DFT results

DFT-PBEsol run on GeSc2Te4 in I-4m2 (remark: doubtful: the gap is so narrow that the bands may be crossed or inverted) finished: computed minimum direct band gap = 0.092 eV
HSE06@PBE run on PbO, sheet, +1.5% uniaxial strain in its plane, at right angles to a shortest lattice vector finished: computed minimum direct band gap = 3.539 eV
GW (G0W0@PBE) run on lithium hydroxide in R3m finished: computed minimum direct band gap = 7.753 eV
DFT-HSE06 run on ScGaAl2O6 in R3 finished: computed minimum direct band gap = 6.545 eV
DFT-PBEsol run on Cs2HF in R-3m, uniaxially strained by +1.2% along [0001] finished: computed minimum direct band gap = 3.278 eV
DFT-PBEsol run on Sn3SSeTe in I4mm, using the Pb3SSeTe cell parameters finished: computed minimum direct band gap = 0.411 eV
DFT-r2SCAN run on magnesium metaphosphate in C2/c finished: computed minimum direct band gap = 6.335 eV
DFT (LDA) run on sodium selenite in P321, +0.75% isotropic strain within the (0001) plane finished: computed minimum direct band gap = 4.203 eV